DFT (PBE) gives NbRu3O8 (Cmmm) (-3% uniaxial strain along [100]) a volume of 10.9 Å³ per atom.
r2SCAN meta-GGA gives hexagonal Sr₂AgAuP₂ (P6̄m2) (remark: doubtful) a density of states within about 0.2 eV of the Fermi level of 0.019 states/eV per atom.
PET-OMat-S (machine-learned potential) gives rock-salt MgS ((111) plane strained biaxially by +0.75%) an energy relative to the unstrained cell of 0.985 meV/atom and a mean in-plane stress, positive in tension of 1.173 GPa.
DFT (PBE) predicts that trigonal ordered In₀.₅Sc₀.₅N (P3m1) ((0001) plane strained biaxially by +2%) has a theoretical smallest direct gap of 1.407 eV.
DFT (PBEsol) predicts that hexagonal SiO₂ (P6₂22) has a mean electron mass of 0.53 electron masses. In the lab, SiO2 (amorphous) shows an electron mass of 0.5 m_e (film, tunnelling effective mass, thermally grown thin oxide, Fowler-Nordheim tunnelling).
DFT (PBE) predicts that tetragonal ordered MgSn₀.₅Si₀.₅N₂ (I4̄) (-1.6% [001] uniaxial strain) has a hole mass (harmonic mean over directions) of 1.050 m_e, an energy relative to the unstrained cell of 0.842 meV/atom and a uniaxial stress, positive in tension of -1.311 GPa.
revTPSS predicts that hexagonal TaWSe₄ (P6̄m2) has a theoretical band gap of 0.00 eV.
DFT (PBE) gives orthorhombic Sr₂ZrRuO₆ (Amm2) (external pressure of 2 GPa) a net moment of 0.16 μB per atom.
DFT (PBEsol) predicts that orthorhombic YGa₂InN₄ (Pmm2) has a theoretical band gap of 0.00 eV.
PBE+U predicts that orthorhombic EuGe₆C₈ (Imm2) has a net moment of 0.46 μB per atom.
rVV10 gives Sn2PtS3Se3 (Cm) (+2.4% biaxial strain in the (001) plane) a volume of 23.9 Å³ per atom.
DFT (PBE) gives tetragonal Na₃AuCl₄ (I4/mmm) (at the lattice parameters of Ag₃AuCl₄) a density of states within about 0.2 eV of the Fermi level of 0.080 states/eV per atom.